crystal; case; functional; mass per unit volume [g/cm3]; effective polar phonon frequency [1/cm]
tetragonal polymorph of ZrO2 (P42/nmc) with cerium replacing 6.25% of the host cations; film constrained in plane to the (001) net of the polar phase, biaxially strained by -1%, own lowest-energy orientation, alloy modeled by one Zr30Ce2O64 SQS; r2SCAN+rVV10; 6.211; 224